First-principles data

Task: estimate the harmonic transition-state theory on r2SCAN+rVV10//rev-vdW-DF2 result for the reaction (CH3)2NNH2* → N(CH3)2* + NH2* on Ru(0001) precovered with 2.9 PF3 per nm² (1.02 nm² cell) (remark: the same calculation in rev-vdW-DF2 missed its lab check on clean surfaces' barriers; may be too fast, as any rise to the separated fragments isn't counted).
Answer: log10 k_fwd (s⁻¹) at 200 °C 8.2, log10 k_fwd (s⁻¹) at 300 °C 9.1 and log10 k_fwd (s⁻¹) at 400 °C 9.7

Q: What does harmonic transition-state theory on RPBE//rev-vdW-DF2 give for RhCl(PF3)2(a) → RhCl(PF3)(a) + PF3(a) on oxygen-precovered rhodium (111) at 10.2 O nm⁻² (1.57 nm² cell) (remark: the barrier may be too high, as the path starts above the reactants' lowest state; may be too fast, as any rise to the separated fragments isn't counted)?
A: The log10 k_fwd (s⁻¹) at 200 °C is -4.2, the log10 k_fwd (s⁻¹) at 300 °C is -1.3, the log10 k_fwd (s⁻¹) at 400 °C is 0.7 and the log10(s_r) at 300 °C, with s_r the reactive sticking coefficient without blocking by the layer is -19.8.